C on O's site with added H (charge +4; spin moment 1 μB; 1.0 Å into the amorphous InGa3Zn2O8 from the interface; nearest its centre are O at 1.2 Å, O at 1.9 Å and C at 2.0 Å) in a stack of amorphous HfO2 on amorphous InGa3Zn2O8 was studied in PBEsol on HSE06 geometries (remark: atoms' shifts narrowly missed their lab check; one small model of the interface; includes a wider rearrangement of the stack; atoms move off their sites; a lower structure may be missing), where its defect-induced initial-state O 1s CLS of a single atom at 1.2 Å from the centre of the defect equals 3.60 eV, its defect-induced initial-state O 1s CLS of a single atom at 1.9 Å from the centre of the defect equals 1.08 eV, its defect-induced initial-state Zn 2p CLS of a single atom at 2.4 Å from the centre of the defect equals 0.76 eV, its defect-induced initial-state Ga 2p CLS of a single atom at 2.5 Å from the centre of the defect equals 0.81 eV, its defect-induced initial-state Zn 2p CLS of a single atom at 2.9 Å from the centre of the defect equals 1.17 eV and its defect-induced initial-state In 3d CLS of a single atom at 3.1 Å from the centre of the defect equals 0.67 eV.

Interstitial arsenic in InAl7N8 (Cm, no. 8) (chemically ordered alloy) was studied in r2SCAN (remark: the guest may have taken a host atom's site), where its Bader charge on As for defect charge state q = +5 equals 2.21 e.

Within ωB97M-V//ωB97X-D3(BJ), the gas-phase dissociative ionization e⁻ + Ir(CO)(PMe3) → Ir(CO)⁺ + PMe3 + 2 e⁻ (remark: not checked against measurements) is found to have a thermochemical onset at 0 K of 10.71 eV.

Within harmonic transition-state theory on r2SCAN+rVV10//rev-vdW-DF2, Cl elimination from adsorbed cyclo[CH(SiCl)CHCHCHCH] to adsorbed cyclo[CH(Si)CHCHCHCH] plus adsorbed Cl on the Si-terminated NiSi2(111) surface (remark: the same calculation in rev-vdW-DF2 missed its lab check on barriers) is found to have a log10 k_fwd (s⁻¹) at 200 °C of 5.8, a log10 k_fwd (s⁻¹) at 300 °C of 7.0, a log10 k_fwd (s⁻¹) at 400 °C of 7.8 and a log10 of the reverse rate coefficient in s⁻¹ per surface site at 300 °C, for unit coverages of the reacting species of 6.1.

surface V_Si on TiSi(010) (FeB prototype, Si/Ti termination) (ideal bulk-truncated surface) was studied in r2SCAN + transition-state theory with r2SCAN vibrations (remark: this method missed its lab check on pure metals' adatoms; uses lower magnetic states in which it wasn't relaxed; this ideal face wouldn't be stable in equilibrium), where its log10[D_d (cm²/s)] along [001] at T = 300 °C equals -21.7, its log10 of the surface-layer thickness–diffusivity product for mass transport (δD, cm^3 s^-1), 100 °C, along [001], at exact stoichiometry equals -58.5, its log10 of the surface-layer thickness–diffusivity product for mass transport (δD, cm^3 s^-1), 300 °C, along [001], at exact stoichiometry equals -41.0 and its log10 of the surface-layer thickness–diffusivity product for mass transport (δD, cm^3 s^-1), 400 °C, along [001], at exact stoichiometry equals -36.2.

Within PBEsol, BaTiO3 (perovskite) ((110) film at +2% biaxial strain, space group Cm, pseudocubic axes a ≤ b, single domain at 0 K and fixed strain) (remark: the same calculation in r2SCAN+rVV10 missed its lab check; the cell is polar, so this may be a frozen ferroelectric's response) is found to have a cross-plane relative permittivity ε_r from the D–E chord between ±1 MV/cm of 47.4, an induced polarization along the film normal at E = 1 MV/cm (stiffer bias polarity) of 4.10 μC/cm² and an ESD (1 MV/cm, field normal to film, stiffer sense) of 2.07 J/cm³.

A Ru atom (bonded to 8 C) of intact adsorbed RuCpEt(CO)2 on (2×2)-O_hcp/Ru(0001) at θ_O = 0.25 (θ = 0.99 nm⁻²) was studied in RPBE ΔSCF on r2SCAN+rVV10 geometries (remark: not checked against measurements; at best metastable, as a reacted form is lower; less sure for a transition metal in a compound), where its core-level Ru 3d5/2 binding-energy shift (relative to Ru bonded to 8 C in gaseous RuCpEt(CO)2, after adding the adsorbate-free surface's work function) equals -1.40 eV.

PF3* on Mo(110) was studied in rev-vdW-DF2, where its shortest F–Mo bond length between adsorbate and surface equals 2.46 angstrom, its shortest P–Mo bond length between adsorbate and surface equals 2.33 angstrom and its max. F-P bond length (adsorbate) equals 1.67 angstrom.

Within r2SCAN, Gd-substituted polar orthorhombic Hf0.5Zr0.5O2 with Gd on 12.5% of cation sites and 3.12% of the O sites vacant to compensate it (fully relaxed, one Hf14Zr14Gd4O62 SQS, uniform shift-across (SA) switching path through Pbcm, O passing through the cation planes) (remark: the same calculation in r2SCAN+rVV10 missed its lab check; real films switch at far lower fields) is found to have a forward-switching intrinsic E_c, from the steepest gradient of the energy–polarization path of 21.4 MV/cm and a backward intrinsic coercive field (maximum-slope estimate from the switching path) of 30.4 MV/cm.

Within HSE06 on r2SCAN geometries, a Zn atom (bonded to 4 O at 1.92 to 2.08 Å) in amorphous In-Ga-Zn-O (In:Ga:Zn = 1:1:4) (no defects, quench #4) (remark: such values missed their lab check; a learned potential made the glass) is found to have a ⁶⁷Zn quadrupolar coupling constant C_Q of 21.4 MHz.

Within DD-RSH-CAM, interstitial platinum in wurtzite AlN (P63mc, no. 186) is found to have a nearest-neighbor Pt-N distance (charge state +4) of 2.06 angstrom, a nearest-neighbor Pt-N distance (charge state +3) of 2.09 angstrom, a nearest-neighbor Pt-N distance (charge state +1) of 1.94 angstrom, a nearest-neighbor Pt-N distance (charge state 0) of 1.98 angstrom and a nearest-neighbor Pt-N distance (charge state -2) of 2.23 angstrom.

Within LC-ωPBE-D3(BJ)/SMD//B3LYP-D4, the aqueous cleavage of the Ta-N bond of TaO(OH)2-NHTaO(OH)2 (a cluster model of the oxidised surface of a nitride of Ta) by F⁻ (3 further explicit waters, etchant at 1 mol/L, a path on which the metal first binds the new group) (remark: this method missed its lab check; includes the metal's uptake of water; the metal may hold too few waters; forms with a further bridge, which can be much lower, were left out) is found to have a ΔG_RC relative to isolated reactants (T = 25 °C) of -74.5 kJ mol⁻¹, a G_rel of the Ta–F bond-forming, H-transfer transition state TS1 (25 °C, zero at separated reactants) of -62.2 kJ mol⁻¹, a ΔG(separated reactants → intermediate) at 25 °C, with the bond still intact and a new ligand other than water on the metal of -151.3 kJ mol⁻¹, a Gibbs energy of the Ta–N cleavage transition state (TS2) at 25 °C measured from the reactants at infinite separation of -97.6 kJ mol⁻¹ and a Gibbs energy ΔG of the post-reactive complex relative to the reactants at infinite separation (25 °C) of -170.3 kJ mol⁻¹.

P21/c Hf0.5Zr0.5O2 with 3.12% of the cations replaced by Zn, charge-balanced by O vacancies at 1.56% site concentration (polar-phase (001) in-plane lattice, ε_∥ = +2%, this phase in its lowest-energy epitaxial orientation, single quasirandom Zr16Hf15ZnO63 supercell) was studied in r2SCAN+rVV10, where its volume/cation equals 34.78 Å3 and its in-plane film stress, averaged over the two in-plane directions (tensile > 0) equals 0.0 GPa.

Within LAK on r2SCAN geometries, an O atom (bonded to 1 Ga and 3 Zn; 3.81 Å from the defect) at an O vacancy (charge +2; the missing O was bonded to 4 Zn; nearest metals Zn at 2.2 Å, Zn at 2.6 Å, Zn at 3.0 Å, Ga at 3.1 Å and Zn at 3.2 Å) in amorphous Ga-Zn oxide (Ga:Zn = 1:2) (remark: such values missed their lab check; a learned potential made the glass) is found to have a ¹⁷O quadrupole coupling constant (C_Q) of 2.00 MHz.

Within DD-RSH-CAM, Br on S's site in 2H-MoS2 (P63/mmc) (remark: this method missed its lab check) is found to have a (0/+) thermodynamic transition level above the valence band edge of 0.86 eV and a (0/+) thermodynamic transition level below the conduction band edge of 0.60 eV.

Ge on Si's site at the 90° Shockley partial in Si (Fd-3m) (Burgers vector 1/6⟨112⟩, line along ⟨110⟩, glide plane (111), core structure: glide set, with the double-period reconstruction, one defect per 15.4 Å of line) was studied in HSE06 on r2SCAN geometries (remark: the same calculation in r2SCAN missed its lab check), where its defect–dislocation binding energy for q = 0, positive for attraction equals 0.10 eV.

InP (F-43m) with Si on 6.25% of the P sites (1.2×10²¹ cm⁻³) (periodic array of neutral dopants, at the undoped r2SCAN+rVV10 lattice, no spin-orbit coupling) was studied in TASK on r2SCAN geometries (remark: not checked against measurements), where its p/N_A equals 1.

Within r2SCAN with semicore states, an In atom (bonded to 4 O at 2.02 to 2.15 Å) in low-density non-crystalline InGaZnO4 (mass density 5.24 g/cm³) (no defects, quench #7) (remark: such values missed their lab check, which had only other elements; a learned potential made the glass) is found to have a ¹¹⁵In quadrupole coupling C_Q (eQV_zz/h) of 236 MHz.

the aqueous cleavage of the Si-H bond of Si(GeH3)(SiH3)(OH)-H (a cluster model of SiGe) by HF (3 further explicit waters, etchant at 1 mol/L, associative path) was studied in ωB97M-V/SMD//B3LYP-D4 (remark: this method missed its lab check; the change with temperature is unreliable), where its ΔG‡(80 °C, largest rise from reactants or any earlier minimum) equals 77.9 kJ mol⁻¹ and its log10(k_Eyring/s⁻¹) per bond at 80 °C with 1 mol/L etchant equals 1.3.

An O atom (in a molecule with no bond to the surface; bonded to C; accepting 2 H bonds from O) of intact adsorbed tBuCOOH on α-cristobalite SiO2 (101) with silanol number α_OH = 4.9 nm⁻² (single silanols) (θ = 0.61 nm⁻²) was studied in r2SCAN on r2SCAN+rVV10 geometries, where its O Bader charge (ground state) equals -1.25 e, its Bader charge of O with the core hole (hole charge included) equals -0.71 e and its change in adsorbate Bader electron population from the ground state to the core-hole state (overestimates electron transfer) equals 0.10.

gaseous NBr2 (name: nitrogen dibromide) was studied in ωB97M-V//ωB97X-D3(BJ) (remark: not checked against measurements), where its vertical ionization energy equals 9.78 eV, its adiabatic IE equals 9.59 eV, its VEA equals 1.85 eV, its adiabatic electron affinity (anion is a weakly bound complex of fragments) equals 2.31 eV and its E(neutral) − E(anion) at the optimised anion geometry (weakly bound fragments) equals 3.83 eV.

Within r2SCAN+rVV10, MeSH adsorbed on diamond(100)-(2×1), with one H on each dimer atom (0.99 intact molecules per nm²) is found to have a surface preparation energy (distortion to the adsorption geometry) of 0.00 eV, an energy cost of distorting the adsorbate from its free geometry to its adsorbed geometry of 0.00 eV, an interaction energy between the distorted adsorbate and distorted surface of -0.25 eV, a non-local van der Waals contribution to the adsorption energy of -0.17 eV, an adsorption-induced change in zero-point energy of 0.02 eV and a highest harmonic wavenumber of the adsorbate of 3135 cm⁻¹.

the CSL Σ=3 asymmetric tilt boundary in fcc Cu, with (552) of one grain facing (112) of the other and a common [1-10] tilt axis was studied in r2SCAN (remark: this method missed its lab check), where its GBE equals 0.318 J/m^2 and its area-normalised excess volume equals 0.10 angstrom.

An O atom (bonded to 2 In and 1 Ga; 3.20 Å from the defect) at an O vacancy (charge 0; the missing O was bonded to 1 In and 2 Ga; nearest metals Ga at 1.5 Å, In at 1.9 Å, Ga at 2.4 Å, Ga at 2.7 Å and Ga at 3.5 Å) in amorphous oxide of In and Ga in the atomic ratio 3:1 was studied in r2SCAN (remark: not checked against measurements; a learned potential made the glass; with the core hole its sign may differ), where its initial-state ΔBE(O 1s) vs. the O mean in the defect-free film equals -0.38 eV and its O 1s binding energy shift without final-state effects, relative to the same atom in the absence of the defect equals -0.11 eV.